| compound | space group | functional | E_f [eV atom⁻¹] | expt. |
|---|---|---|---|---|
| Ba2Ag2Te3 | #166 | SCAN | -1.18 | - |
| Hf3Se | #63 | r2SCAN meta-GGA | -0.64 | - |
| FeCo8 | I4/mmm | r2SCAN+rVV10 | -0.01 | - |
| Ni2HfSi | P63/mmc | r2SCAN meta-GGA | -0.77 | - |
| PbF2 | #225 | r2SCAN+rVV10 | -2.59 | formation enthalpy -161.6 kcal/mol (β, 298 K) |
| Mg4CdS5 | P3m1 | r2SCAN+rVV10 | -1.47 | - |
| Cu2GaBSe4 | #82 | r2SCAN meta-GGA | -0.37 | - |
| Ca3Ga2N4 | #15 | r2SCAN meta-GGA | -0.93 | - |
| Cu2MgSnSe4 | #121 | r2SCAN+rVV10 | -0.60 | - |
| CdZn3S4 | #215 | r2SCAN meta-GGA | -0.92 | - |
| Pt5AuS8 | #216 | r2SCAN meta-GGA | -0.33 | - |
| thortveitite-type Mn2P2O7 | - | r2SCAN+U | -2.46 | - |